{"compound": "Co2PdPt8", "space_group": "C2/m", "method": "r2SCAN meta-GGA", "volume [Å3/atom]": 14.7}